Calculated properties

According to MACE-MPA-0 (machine-learned potential), NbTaN (P31m) has a Hill shear modulus of 98.81 GPa, an aggregate Young's modulus Y (VRH) of 265.1 GPa, a stiffness matrix element C11 of 426.1 GPa, a stiffness matrix element C12 of 206.8 GPa, a stiffness matrix element C13 of 217.0 GPa and a stiffness matrix element C33 of 379.5 GPa. According to PET-OMat-S (machine-learned potential), MoSrF6 (R-3) has a Hill shear modulus of 17.54 GPa, an aggregate Young's modulus Y (VRH) of 46.78 GPa, a stiffness matrix element C11 of 71.39 GPa, a stiffness matrix element C12 of 25.48 GPa, a stiffness matrix element C13 of 43.15 GPa and a stiffness matrix element C33 of 54.62 GPa. According to MACE-MPA-0 (machine-learned potential), Zn3AuMg2 (R-3m) has a Hill shear modulus of 34.79 GPa, an aggregate Young's modulus Y (VRH) of 90.02 GPa, a stiffness matrix element C11 of 118.6 GPa, a stiffness matrix element C12 of 45.23 GPa, a stiffness matrix element C13 of 50.12 GPa and a stiffness matrix element C33 of 126.7 GPa. At the SevenNet-l3i5 (machine-learned potential) level, FeIn2 (Fmmm) (remark: not the ground state) shows a Hill shear modulus of 21.67 GPa, an aggregate Young's modulus Y (VRH) of 58.66 GPa, a highest Gamma-point phonon wavenumber of the calculated cell of 197.2 cm⁻¹, a Poisson's ratio (Voigt–Reuss–Hill average) of 0.354, an aggregate compressional wave velocity V_P of 3.443 km s⁻¹ and a v_t (polycrystal) of 1.637 km s⁻¹. According to SevenNet-0 (machine-learned potential), Lu2KF7 (Cmmm) has a Hill shear modulus of 22.44 GPa, an aggregate Young's modulus Y (VRH) of 60.49 GPa, a highest Gamma-point phonon wavenumber of the calculated cell of 516.6 cm⁻¹, a Poisson's ratio (Voigt–Reuss–Hill average) of 0.348, an aggregate compressional wave velocity V_P of 4.246 km s⁻¹ and a v_t (polycrystal) of 2.051 km s⁻¹. According to PBEsol, Pb2BaS3 (Immm) has a Hill shear modulus of 16.42 GPa, an aggregate Young's modulus Y (VRH) of 44.78 GPa, a Poisson's ratio (Voigt–Reuss–Hill average) of 0.363, an aggregate compressional wave velocity V_P of 3.436 km s⁻¹ and a v_t (polycrystal) of 1.592 km s⁻¹. At the PBEsol level, Al3CuTa2 (R-3m) shows a Hill shear modulus of 128.6 GPa, an aggregate Young's modulus Y (VRH) of 309.0 GPa, a stiffness matrix element C11 of 333.7 GPa, a stiffness matrix element C12 of 77.96 GPa, a stiffness matrix element C13 of 89.80 GPa and a stiffness matrix element C33 of 373.3 GPa. At the PET-OMat-S (machine-learned potential) level, MoHfSi (Ima2) shows a Hill shear modulus of 82.49 GPa, an aggregate Young's modulus Y (VRH) of 213.4 GPa, a Poisson's ratio (Voigt–Reuss–Hill average) of 0.293, an aggregate compressional wave velocity V_P of 5.270 km s⁻¹, a v_t (polycrystal) of 2.849 km s⁻¹ and a Debye temperature from elastic constants of 372.0 K. According to PET-OMAD-S+D3(BJ) (machine-learned potential), Zn5MgSe6 (Pmm2) has a Hill shear modulus of 24.62 GPa, an aggregate Young's modulus Y (VRH) of 65.48 GPa, a Poisson's ratio (Voigt–Reuss–Hill average) of 0.330, an aggregate compressional wave velocity V_P of 4.346 km s⁻¹, a v_t (polycrystal) of 2.190 km s⁻¹ and a Debye temperature from elastic constants of 260.0 K. According to PET-MAD-S 1.6 (machine-learned potential), La2C2N4ClF (Pm) has a Hill shear modulus of 32.58 GPa, an aggregate Young's modulus Y (VRH) of 85.44 GPa, a highest Gamma-point phonon wavenumber of the calculated cell of 2013 cm⁻¹, a Poisson's ratio (Voigt–Reuss–Hill average) of 0.311, an aggregate compressional wave velocity V_P of 5.158 km s⁻¹ and a v_t (polycrystal) of 2.700 km s⁻¹. According to PBEsol, rock-salt ZnO (Fm-3m) has a Hill shear modulus of 69.30 GPa, an aggregate Young's modulus Y (VRH) of 185.1 GPa, a stiffness matrix element C11 of 257.5 GPa, a stiffness matrix element C12 of 152.0 GPa and a stiffness matrix element C44 of 83.15 GPa. Measurements on ZnO (P63mc) find a Young's modulus of 123 GPa (298 K, isotropic average from single-crystal elastic constants). Measurements on ZnO (zincite, P63mc) find a shear modulus of 44.2 GPa (polycrystal, 298 K, 99% dense, ultrasonic interferometry). According to PET-OMat-S (machine-learned potential), ZnNbTi2 (I4/mmm) has a Hill shear modulus of 54.39 GPa, an aggregate Young's modulus Y (VRH) of 142.4 GPa, a stiffness matrix element C11 of 169.7 GPa, a stiffness matrix element C12 of 114.3 GPa, a stiffness matrix element C13 of 86.99 GPa and a stiffness matrix element C33 of 201.1 GPa. According to PET-OMAD-S (machine-learned potential), Ga3In2As2Sb3 (R3m) has a Hill shear modulus of 24.24 GPa, an aggregate Young's modulus Y (VRH) of 62.29 GPa, a stiffness matrix element C11 of 82.63 GPa, a stiffness matrix element C12 of 30.36 GPa, a stiffness matrix element C13 of 28.11 GPa and a stiffness matrix element C33 of 96.79 GPa. At the MACE-MPA-0 (machine-learned potential) level, Ge2MnTe4 (C2/m) shows a Hill shear modulus of 11.63 GPa, an aggregate Young's modulus Y (VRH) of 31.27 GPa, a highest Gamma-point phonon wavenumber of the calculated cell of 184.1 cm⁻¹, a Poisson's ratio (Voigt–Reuss–Hill average) of 0.344, an aggregate compressional wave velocity V_P of 2.831 km s⁻¹ and a v_t (polycrystal) of 1.380 km s⁻¹. According to PBEsol, Cd2Cs4SeS3 (Cm) has a Hill shear modulus of 6.77 GPa, an aggregate Young's modulus Y (VRH) of 18.36 GPa, a highest Gamma-point phonon wavenumber of the calculated cell of 267.6 cm⁻¹, an energy relative to the composition-weighted average of Cs2CdS2 and Cs2CdSe2 in their Ibam forms of 1.659 meV per atom, a Poisson's ratio (Voigt–Reuss–Hill average) of 0.355 and an aggregate compressional wave velocity V_P of 2.600 km s⁻¹. According to PET-OMAD-S (machine-learned potential), RhV2C (R3m) has a Hill shear modulus of 106.5 GPa, an aggregate Young's modulus Y (VRH) of 279.2 GPa, a stiffness matrix element C11 of 407.6 GPa, a stiffness matrix element C12 of 142.4 GPa, a stiffness matrix element C13 of 169.1 GPa and a stiffness matrix element C33 of 435.2 GPa. At the PBEsol level, In2ZnMg2Se6 (P1) shows a Hill shear modulus of 15.68 GPa, an aggregate Young's modulus Y (VRH) of 40.73 GPa, a highest Gamma-point phonon wavenumber of the calculated cell of 318.5 cm⁻¹, an energy relative to the composition-weighted average of Zn3In2Se6 and Mg3In2Se6 in their R3 forms of 1.457 meV per atom, a Poisson's ratio (Voigt–Reuss–Hill average) of 0.299 and an aggregate compressional wave velocity V_P of 3.434 km s⁻¹. According to PET-OMAD-S (machine-learned potential), Ga4SrBa3Si4 (P-6m2) has a Hill shear modulus of 38.30 GPa, an aggregate Young's modulus Y (VRH) of 91.48 GPa, a stiffness matrix element C11 of 111.8 GPa, a stiffness matrix element C12 of 29.22 GPa, a stiffness matrix element C13 of 23.96 GPa and a stiffness matrix element C33 of 78.30 GPa. According to PET-MAD-S 1.6 (machine-learned potential), Ga2CuS3Br (Cm) has a Hill shear modulus of 25.21 GPa, an aggregate Young's modulus Y (VRH) of 63.92 GPa, a Poisson's ratio (Voigt–Reuss–Hill average) of 0.268, an aggregate compressional wave velocity V_P of 4.372 km s⁻¹, a v_t (polycrystal) of 2.462 km s⁻¹ and a Debye temperature from elastic constants of 292.7 K. At the MACE-MPA-0 (machine-learned potential) level, Cd2CsBO3BrCl (R3) shows a Hill shear modulus of 4.03 GPa, an aggregate Young's modulus Y (VRH) of 11.31 GPa, a stiffness matrix element C11 of 45.69 GPa, a stiffness matrix element C12 of 18.65 GPa, a stiffness matrix element C13 of 13.86 GPa and a stiffness matrix element C33 of 16.70 GPa. At the EAM (force field) level, AlNi7 (I4/mmm) shows a Hill shear modulus of 73.65 GPa, an aggregate Young's modulus Y (VRH) of 194.0 GPa, a stiffness matrix element C11 of 224.2 GPa, a stiffness matrix element C12 of 157.7 GPa, a stiffness matrix element C13 of 154.7 GPa and a stiffness matrix element C33 of 212.2 GPa. According to PET-OMAD-S (machine-learned potential), LuMg2As2 (P-3m1) has a Hill shear modulus of 24.24 GPa, an aggregate Young's modulus Y (VRH) of 64.15 GPa, a stiffness matrix element C11 of 85.08 GPa, a stiffness matrix element C12 of 53.10 GPa, a stiffness matrix element C13 of 43.82 GPa and a stiffness matrix element C33 of 93.24 GPa. At the PET-MAD-S 1.6 (machine-learned potential) level, Ti3MgN2 (P63/mmc) shows a Hill shear modulus of 85.29 GPa, an aggregate Young's modulus Y (VRH) of 213.5 GPa, a stiffness matrix element C11 of 276.4 GPa, a stiffness matrix element C12 of 68.20 GPa, a stiffness matrix element C13 of 83.35 GPa and a stiffness matrix element C33 of 268.4 GPa. According to PET-OMAD-S (machine-learned potential), RhRuTi2 (Fm-3m) has a Hill shear modulus of 55.78 GPa, an aggregate Young's modulus Y (VRH) of 153.1 GPa, a stiffness matrix element C11 of 246.3 GPa, a stiffness matrix element C12 of 175.6 GPa, a stiffness matrix element C44 of 75.74 GPa and a Poisson's ratio (Voigt–Reuss–Hill average) of 0.372. At the SevenNet-l3i5 (machine-learned potential) level, HfPb2GeO8 (Cmm2) shows a Hill shear modulus of 65.75 GPa, an aggregate Young's modulus Y (VRH) of 172.1 GPa, a Poisson's ratio (Voigt–Reuss–Hill average) of 0.309, an aggregate compressional wave velocity V_P of 5.283 km s⁻¹, a v_t (polycrystal) of 2.778 km s⁻¹ and a Debye temperature from elastic constants of 394.5 K. At the PET-OMat-S (machine-learned potential) level, Sc4AsSe3 (Cmmm) shows a Hill shear modulus of 40.34 GPa, an aggregate Young's modulus Y (VRH) of 103.1 GPa, a Poisson's ratio (Voigt–Reuss–Hill average) of 0.277, an aggregate compressional wave velocity V_P of 5.153 km s⁻¹, a v_t (polycrystal) of 2.860 km s⁻¹ and a Debye temperature from elastic constants of 345.5 K. At the PET-OMAD-S (machine-learned potential) level, Sn2Pb2TeS2Se (Cm) shows a Hill shear modulus of 23.02 GPa, an aggregate Young's modulus Y (VRH) of 59.23 GPa, a highest Gamma-point phonon wavenumber of the calculated cell of 180.0 cm⁻¹, an energy relative to the composition-weighted average of Pb2Sn2S3Se and Pb2Sn2Te3Se in their Cm forms of 11.54 meV per atom, a Poisson's ratio (Voigt–Reuss–Hill average) of 0.287 and an aggregate compressional wave velocity V_P of 3.303 km s⁻¹. According to Stillinger-Weber (force field), Zn5CdS4Te2 (Cm) has a Hill shear modulus of 33.12 GPa, an aggregate Young's modulus Y (VRH) of 87.31 GPa, a highest Gamma-point phonon wavenumber of the calculated cell of 445.1 cm⁻¹, an energy relative to the composition-weighted average of Zn3S2Te and Cd3S2Te in their Imm2 forms of 11.88 meV per atom, a Poisson's ratio (Voigt–Reuss–Hill average) of 0.318 and an aggregate compressional wave velocity V_P of 5.059 km s⁻¹. At the SevenNet-0 (machine-learned potential) level, ScKC2O6 (R-3) shows a Hill shear modulus of 20.67 GPa, an aggregate Young's modulus Y (VRH) of 53.21 GPa, a stiffness matrix element C11 of 114.0 GPa, a stiffness matrix element C12 of 28.24 GPa, a stiffness matrix element C13 of 26.19 GPa and a stiffness matrix element C33 of 38.59 GPa. At the rVV10 level, Pb2CaBr5Cl (Cm) shows a Hill shear modulus of 8.96 GPa, an aggregate Young's modulus Y (VRH) of 23.75 GPa, a highest Gamma-point phonon wavenumber of the calculated cell of 229.6 cm⁻¹, an energy relative to the composition-weighted average of CaPb2Br6 and CaPb2Cl6 in their C2/m forms of -4.110 meV per atom, a Poisson's ratio (Voigt–Reuss–Hill average) of 0.326 and an aggregate compressional wave velocity V_P of 2.634 km s⁻¹. According to SevenNet-l3i5+D3(BJ) (machine-learned potential), TiAs2O6ClF (P3) has a Hill shear modulus of 15.76 GPa, an aggregate Young's modulus Y (VRH) of 35.36 GPa, a highest Gamma-point phonon wavenumber of the calculated cell of 901.4 cm⁻¹ and a Poisson's ratio (Voigt–Reuss–Hill average) of 0.122. According to PBEsol, BaP2O6 (P-31m) has a Hill shear modulus of 77.87 GPa, an aggregate Young's modulus Y (VRH) of 198.2 GPa, a stiffness matrix element C11 of 339.1 GPa, a stiffness matrix element C12 of 100.6 GPa and a stiffness matrix element C13 of 58.79 GPa.